Computed values

At the HSE06 level, Hf2Zr2C2SeS in #156 (ordered, space group P3m1, 5% unlike pairs) (remark: doubtful: it includes the strain energy of another functional's geometry) shows a total energy minus that of the P-6m2 configuration in which 32% of pairs are unlike of 3.277 meV/atom.